With r2SCAN+rVV10//rev-vdW-DF2, we obtain for *Si2Cl6 → *SiCl2SiCl3 + *Cl on Mo5Si3(110) (Si-terminated) (remark: not checked against measurements) a ΔE_rxn (species adsorbed separately) of -2.05 eV.

With hybrid DFT (HSE06), we obtain for a Zn–vacancy defect pair (Zn_Al–V_Al) in aluminum nitride (total spin moment of 2 μB in the -2 charge state and 1 μB in the -3 charge state, with a metastable structure in the -3 charge state) (remark: the pair isn't bound at some charges; such values missed their lab check) a lattice relaxation energy in charge state -2, starting from the relaxed structure of charge state -3 of 0.69 eV, a mean number of phonons emitted (Huang–Rhys factor) on relaxing in charge state -2 from the charge -3 geometry of 10, an effective vibrational quantum ħΩ at charge -2 along the generalized coordinate Q between charge states -2 and -3 of 59 meV, a lattice relaxation energy in charge state -3, starting from the relaxed structure of charge state -2 of 0.78 eV, a mean number of phonons emitted (Huang–Rhys factor) on relaxing in charge state -3 from the charge -2 geometry of 11 and an effective vibrational quantum ħΩ at charge -3 along the generalized coordinate Q between charge states -2 and -3 of 65 meV.

Calculations on the SiCH3 adsorbate on the Si termination of HfSi(210) (axis convention b < c < a) with r2SCAN+rVV10//rev-vdW-DF2 (remark: the same calculation in rev-vdW-DF2 missed its lab check) yield an E_form (ref. CH4(g), SiH4(g), H2(g)) of 0.31 eV.

With DFT-PBEsol, we obtain for Si diffusion along the Σ7 (21-30)[0001] symmetric tilt grain boundary in hcp Ru (remark: the same calculation in r2SCAN missed its lab check; may depend on the cell's width) an activation energy in the easiest direction minus the bulk value of -2.55 eV and a difference between grain-boundary and bulk activation energies plus segregation energy (lowest-barrier direction) of -3.98 eV.

With DFT-PBEsol, we obtain for the band of the bend of OH bonded to two Al and Ti (mixed with the bend of OH bonded to two Al; the 4th highest in wavenumber of 4 such; one mode per cell) at the reacting site after the step O-SiMe3* + TiCl4 → O-TiCl3* + SiMe3Cl (earlier: SiMe3(NMe2) binds at O-H and loses NMe2 as HNMe2) on OH-terminated α-Al2O3(0001) with 15.3 bridging OH nm⁻² (1.4 nm² surface cell) (remark: not checked against measurements; the product may have lower forms) a surface-normal component of the infrared intensity per cell of 20 km/mol.

With hybrid DFT (HSE06), we obtain for W in an interstitial position in gallium arsenide (charge +2, spin 1, about C3v symmetry, nucleus: Ga with 4 As at 2.38 to 2.53 Å and 1 W at 2.69 Å, 2.69 Å from the atom with the most spin, mean of 3 alike) (remark: the isotropic part lacks core polarization) a ⁶⁹Ga isotropic hyperfine coupling of -59.1 MHz and a b(⁶⁹Ga) (axial hf term, A∥ = a + 2b) of -1.29 MHz.

With DFT (r2SCAN), we obtain for osmium on a platinum site at a coherent twin boundary (CTB) on (111) in platinum [Fm-3m] a Bader charge on Os at the site closest to the fault plane of 0.51 e, a nearest-neighbour distance of Os at the site closest to the fault plane of 2.754 Å, a Bader charge of Os far from the fault of 0.53 e, a nearest-neighbor distance of Os far from the fault of 2.741 Å and a relaxation volume far from the fault of -1.5 Å³.

Calculations on substitutional Mn on the Si site in sinoite (disilicon dinitride oxide) (charge -2, spin 5/2, about C1 symmetry, nucleus: Si with 1 O at 1.64 Å and 3 N at 1.64 to 1.75 Å, 3.0 Å from the atom with the most spin) with DD-PBE0 on HSE06 geometries yield a Voronoi spin population of the atom of 0.011 electrons.

Calculations on Au in an interstitial position in Ga3AlP4 [P-43m] (atomically ordered alloy) with r2SCAN with HSE06 band edges (remark: a lower state may be missing; a further charge may be stable) yield a highest stable charge state of 1 e and a lowest stable net charge of -1 e.

Calculations on the band of the O-H stretch of weakly hydrogen-bonded OH bonded to Si (the higher in wavenumber of 2 such; 2 modes per cell) at the reacting site before the step Mo(CO)6 → Mo(CO)5* + CO on alpha-cristobalite SiO2 (101) surface carrying 4.9 × 10¹⁴ single silanols/cm² (1.6 nm² surface cell) with rev-vdW-DF2 (remark: not checked against measurements) yield a surface-normal component of the infrared intensity per cell of 6.1 km/mol.

Calculations on a surface O atom (bonded to H and 2 Zn; accepting an H bond from O; 0.2 Å above the adsorbate-free surface's top heavy atom; one of 2 alike) beside intact adsorbed SiMe2(NMe2)2 on hydroxylated wurtzite ZnO(0001), with 5.6 bridging OH per nm² (coverage 0.92 per nm²) with PBEsol ΔSCF on r2SCAN+rVV10 geometries (remark: its lab check passed, but had no case like this; the slab has an unscreened polarization field; the slab's own field lowers the top's lines by roughly 0.2 eV against the substrate's; a bond of the surface opens) yield an O 1s BE (vs. E_vac of the adsorbate-free surface, one-point calibration to experiment) of 534.46 eV and an oxygen 1s core-electron binding energy shift (ΔCEBE) from the same level in the substrate of 0.94 eV.

With ωB97X-D3(BJ), we obtain for the product complex of the gas-phase protolysis Rh(CH3O)F5 + CH3OH → Rh(CH3O)2F4 + HF (doublet) (remark: spin-contaminated) a H–F distance (bond formed in the reaction) of 0.95 Å and a H-F MBO (bond formed on reaction) of 0.89.